r2SCAN+SOC + Boltzmann transport with a constant relaxation time run on Heusler ScNi2Sn (Fm-3m, #225), r²SCAN geometry (remark: the same calculation in r2SCAN missed its lab check on Hall coefficients for a constant mean free path) finished: ordinary Hall coefficient R0 in the weak-field limit at 295 K (negative for electron-like carriers) = 3.46 ×10⁻¹⁰ m³/C
rev-vdW-DF2//r2SCAN+rVV10 run on α-cristobalite SiO2(101) surface with a single-silanol density of 4.9 nm⁻², reaction O-SiHCl2* + H2O + H2O → O-SiHCl(OH)* + HCl + H2O (co-reactant's ligand exchange; following O-H* + SiHCl3 → O-SiHCl2* + HCl; the grafted Si is bonded to one O of the surface), 1.63 nm² slab cell (remark: not checked against measurements) finished: coadsorption energy of the two molecules prior to reaction (negative when bound) = -1.22 eV, ΔE_rxn from the separated reactants to the separated products = -0.33 eV, energy change from the separated reactants to the separated products, at the energetically preferred site found = -0.37 eV, pre-desorption reaction energy, from separated reactants to adsorbed products = -1.15 eV, energy required to desorb both gaseous products = 0.82 eV
r2SCAN on r2SCAN+rVV10 geometries run on hydrogenated amorphous silicon carbonitride (a-SiCN:H, 21 at.% H, Si46N32C26H28 cell), one Ar atom, one cell's bottleneck, ring composition 8 Si, 4 C, 4 N, center 1.57 Å from the nearest unperturbed host atom, shortest guest–host distance 2.12 Å (Ar–H) (remark: not checked against measurements; the glass is a bond-switching model) finished: percolation barrier for permeation through the glass, measured from the free gas = 2.23 eV, diffusion activation energy ED (maximum along the most favourable pathway through the glass, measured from the most stable site) = 2.29 eV
r2SCAN+rVV10 run on Al-doped polar orthorhombic ZrO2 (Pca2₁) with Al on 6.25% of cation sites and charge-compensating vacancies on 1.56% of O sites, coherent with the (001) plane of the polar phase at -2% biaxial strain, in its own most stable orientation, one SQS supercell (Zr30Al2O63) finished: mean net Bader charge of Al = 2.59 e, mean net Bader charge of Zr = 2.69 e, mean net Bader charge of O = -1.36 e
HSE06 run on β-Si3N4 (P63/m), Cr on Si's site, charge 0, spin 1, about Cs symmetry, nucleus: Cr with 4 N at 1.79 to 1.84 Å, part of the defect and with the most spin (remark: transition-metal guests' couplings missed their lab check; the orbital term is left out, and may be large) finished: ⁵³Cr hyperfine tensor eigenvalue with the smallest absolute value = 12.0 MHz, intermediate-magnitude principal value of the ⁵³Cr hyperfine tensor = 18.8 MHz, largest-magnitude principal HFCC Aii(⁵³Cr) = 30.3 MHz, core-polarization contribution to the ⁵³Cr isotropic hyperfine constant = 52.5 MHz
PBEsol run on orthorhombic antipolar ZrO2 (space group No. 61, Pbca) containing chromium on 6.25% of its cation sites and charge-balancing oxygen vacancies on 1.56% of its O sites, zero stress, one Zr30Cr2O63 special quasirandom structure (SQS) (remark: not checked against measurements) finished: minimum pseudocubic lattice parameter = 5.020 angstrom, intermediate axis length of the pseudocubic unit cell = 5.057 angstrom, largest of the three pseudocubic cell lengths = 5.220 angstrom
harmonic transition-state theory on optB88-vdW//rev-vdW-DF2 run on Ta(NH2)Br4* dissociation to Ta(NH2)Br3* + Br* over ε-TaN(10-11) with N termination (remark: the same calculation in rev-vdW-DF2 missed its lab check on barriers; no saddle, as the path falls straight to the products; a reactant or product has no intact minimum) finished: log10 of the reverse rate coefficient in s⁻¹ per surface site at 300 °C, for unit coverages of the reacting species = -3.5
transition-state theory on r2SCAN+rVV10 run on bare W(110), reaction [C2H3O2]* + Hf(OiPr)4 → OiPr* + [C2H3O2]Hf(OiPr)3* (Hf(OiPr)4 = tetraisopropoxohafnium) at a full inhibitor layer of acetic acid (bound by AcOH → C2H3O2* + ½ H2; 7.4 per nm²), 1.48 nm² cell, gas at 10 Pa (remark: not checked against measurements; from a constrained structure, not a true saddle; with estimated vibrations) finished: log₁₀ of the Arrhenius prefactor for the surface reaction starting from the adsorbed state, in s⁻¹, at 250 °C = 10.3, log10 of the rate constant from the adsorbed state in s⁻¹ at 250 °C = -58.1
HSE06 run on InSb (indium antimonide), C replacing In (remark: a further charge may be stable; this method missed its lab check) finished: highest stable charge q = 1 e, lowest thermodynamically stable charge state = 0.00 e
RPBE//rev-vdW-DF2 run on reaction CpH* → (Cp)* + H* on Si-terminated IrSi(011) (axes b < a < c) (remark: not checked against measurements) finished: ΔrE for separately adsorbed species = 0.34 eV
rev-vdW-DF2 run on adsorbed Al(CH3) on Cu(111) (remark: this method missed its lab check) finished: formation energy (reference species: Al(s), CH4(g), H2(g)) = -0.11 eV
r2SCAN run on Li_i in a-SiCN:H ([H] = 39 at.%), charge state q = 0, lowest-energy site per supercell, averaged over supercells (remark: this method missed its lab check; the glass is a bond-switching model; charge or spin leaves the guest in some cells) finished: distance from Li to its nearest neighbor = 1.98 angstrom